Simulation summary

Formula & System & Functional & Remark & Average Ti nearest-neighbor distance [angstrom] & Shortest Ti nearest-neighbor distance [angstrom] & Largest distance from Ti to a nearest neighbor [angstrom] & Magnitude of the Ti off-centring from the lattice site [angstrom] & Total magnetic moment per dopant [μB] & ⟨d$_{NN}$⟩ of the replaced atom in the pure host [angstrom] \\
\hline
GaN (P63mc) with Ti on 2.78% of the Ga sites (1.2×10²¹ cm⁻³) & periodic array of neutral dopants, at the undoped r2SCAN lattice, site symmetry m & r²SCAN & not checked against measurements; another form is close in energy, and other methods may prefer it & 1.997 & 1.972 & 2.029 & 0.06 & 0.90 & 1.948 \\